Simulation summary

harmonic transition-state theory on rev-vdW-DF2 run on reaction H2* → 2 H* on Ni/Si-terminated NiSi(111) precovered with 5.2 H per nm², in-plane cell area 1.16 nm² (remark: this method missed its lab check on clean surfaces' barriers; the layer rearranges into a higher form than its reference, and a lower one may exist; the search may have missed a lower arrangement of the layer) finished: log10 of the forward rate constant in s⁻¹ (200 °C) = 7.9, log10 of the forward rate constant in s⁻¹ (300 °C) = 8.9, log10 of the forward rate constant in s⁻¹ (400 °C) = 9.6, log10 of the backward rate constant in s⁻¹ (300 °C, per site at unit coverages) = 9.8, log10 of the reaction probability per collision from the gas (300 °C, if the layer doesn't block it) = -5.9